Within Meep, on r2SCAN+U with the gap of HSE06, Cu11V6O26 in P-1 is found to have a wire-grid extinction ratio at 248 nm of 19.0 dB and a wire-grid transmittance at 248 nm of 54 %.

Within Meep, on r2SCAN, Sc6VO12 in R-3 is found to have a wire-grid extinction ratio at 248 nm of 5.3 dB and a wire-grid transmittance at 248 nm of 83 %.

Within Meep, on r2SCAN, Ti2ON in P4/mmm is found to have a wire-grid extinction ratio at 248 nm of 12.8 dB and a wire-grid transmittance at 248 nm of 58 %.

Within Meep, on r2SCAN, GdZnIn2 in C2/m (gap: HSE06, wavelength: 248, period: 100, width: 30, height: 150) is found to have a wire-grid extinction ratio at 248 nm of 22.2 dB and a wire-grid transmittance at 248 nm of 53 %.